Computed values

Task: estimate the transition-state theory on rev-vdW-DF2//r2SCAN+rVV10 result for the reaction C12H28NSi* → CH2* + C11H26NSi* at a full inhibitor layer of (dimethylamino)dimethyl(octyl)silane (bound by SiMe2(nOct)(NMe2) → SiC12H28N* + ½ H2; 1.3 per nm²) on Cu(111) (clean surface) (cell footprint 1.48 nm²) (remark: r2SCAN+rVV10 missed its lab check on layers' densities and losses; counts from a higher form of the layer; no saddle was found; with estimated vibrations).
Answer: log10 of the forward turnover frequency in s⁻¹ at 250 °C, neglecting the reverse reaction -0.7

Q: What does transition-state theory on r2SCAN+rVV10 give for the reaction [C4H7O2]* + MoO2Cl2 → Cl* + [C4H7O2]MoO2Cl* at a full inhibitor layer of butanoic acid (bound by nPrCOOH → C4H7O2* + ½ H2; 5.6 per nm²), less one molecule per cell, on bare TiN(100) slab (1.78 nm² surface unit cell, gas-phase pressure of 10 Pa) (remark: not checked against measurements; from a constrained structure, not a true saddle; no saddle was found; the adsorbed precursor is ionized, so this holds only at about one per cell; with estimated vibrations)?
A: The log10 of the forward turnover frequency in s⁻¹ at 400 °C, neglecting the reverse reaction is 4.2.